DFT results

crystal & space group & case & method & formation energy [eV/atom] \\
\hline
monoclinic ZnAl$_{2}$SnO$_{5}$ & Cm, no. 8 & - & r2SCAN+rVV10 & -2.55 \\
monoclinic SrHfSnS$_{5}$ & P2$_{1}$, no. 4 & - & r2SCAN & -1.45 \\
orthorhombic BeAlO(PO$_{4}$) & Pnma, no. 62 & - & r2SCAN & -2.86 \\
monoclinic Cr$_{2}$PoTe$_{2}$ & C2/c, no. 15 & - & r2SCAN & -0.37 \\
orthorhombic Pb$_{2}$MnO$_{3}$ & Pmmn, no. 59 & - & r2SCAN+U+rVV10 & -1.41 \\
rhombohedral Ti$_{2}$Ga$_{2}$N & R-3m, no. 166 & - & r2SCAN & -1.03 \\
orthorhombic PdPt$_{2}$Au & Cmmm, no. 65 & - & r2SCAN & -0.04 \\
rhombohedral BaMo$_{2}$O$_{6}$ & R3m, no. 160 & - & r2SCAN & -2.38 \\
orthorhombic CaW$_{4}$As$_{4}$ & Cmmm, no. 65 & spin-restricted & r2SCAN & -0.06 \\
orthorhombic HfAgSn$_{2}$ & Pmma, no. 51 & - & r2SCAN & -0.15 \\
monoclinic Zn$_{2}$AuSbO$_{6}$ & P2$_{1}$/c, no. 14 & - & r2SCAN+rVV10 & -1.26 \\
monoclinic LiSm$_{2}$YTe$_{5}$ & P2/c, no. 13 & - & r2SCAN & -1.63 \\
Pt2TiGe & Cmcm & - & r2SCAN & -0.72 \\
triclinic NaMoRe$_{2}$O$_{6}$ & P-1, no. 2 & - & r2SCAN & -1.77 \\
rhombohedral Mo$_{3}$PN$_{4}$ & R3m, no. 160 & - & r2SCAN+rVV10 & -0.57 \\
monoclinic SrCoSc$_{2}$S$_{6}$ & C2/m, no. 12 & - & r2SCAN & -1.68 \\
trigonal NdBiPtO$_{6}$ & P-31c, no. 163 & spin-restricted & r2SCAN+rVV10 & -1.70 \\
Be4P2Te & P3m1 & - & r2SCAN+rVV10 & -0.28 \\
monoclinic Sr$_{2}$MgIn$_{2}$N$_{4}$ & P2$_{1}$/m, no. 11 & - & r2SCAN & -0.56 \\
monoclinic MoSn$_{3}$As$_{6}$ & P2$_{1}$, no. 4 & - & r2SCAN+rVV10 & -0.08 \\
trigonal Mg$_{5}$TiO$_{6}$ & P-3m1, no. 164 & - & r2SCAN & -2.89 \\
monoclinic Bi$_{2}$Ge$_{2}$S$_{5}$ & Pm, no. 6 & - & r2SCAN+rVV10 & -0.35 \\
GaHfSbO6 & P21/c & - & r2SCAN+rVV10 & -2.51 \\
WN2 & P42/mnm & - & r2SCAN & -0.21 \\